DFT results

a-As16Si9Se45Te30 by r2SCAN+D3 (remark: a learned potential made the glass) => E_form -0.077 eV per atom
amorphous Al49Si29Mg17Ti5 oxide by r2SCAN (remark: a learned potential made the glass) => E_form -3.029 eV per atom
amorphous 66SiO2–27.7SrO–6.4Al2O3 (mol%) by r2SCAN (remark: a learned potential made the glass) => E_form -3.073 eV per atom
a-Al0.53Si0.35Sr0.12O1.277N0.225 by r2SCAN (remark: a learned potential made the glass) => E_form -2.789 eV per atom